Simulation summary

Task: estimate the r2SCAN+rVV10 result for C10H8AuCl2N3O3 in C2/c.
Answer: principal component of the electric field gradient at the chlorine site 29.1 ×10²¹ V/m², EFG asymmetry (Cl) 0.11, magnitude of CQ(Cl) 57.5 MHz and highest-frequency Cl NQR line 28.8 MHz